Crystal, Symmetry, Case, Theory, "Computed direct gap Eg,dir [eV]"
WMoTe4, P-6m2, -, PBE0, 2.064
Mo₂SeTe₃, -, 2D slab, HSE06@PBE, 1.675
Na3Li3P2, P3m1, -, HSE06@PBE, 1.807
SnSi₂C₃, I4̄m2, "(001) biaxial strain, ε∥ = +2.4%, ε⊥ = 0", DFT (LDA), 1.872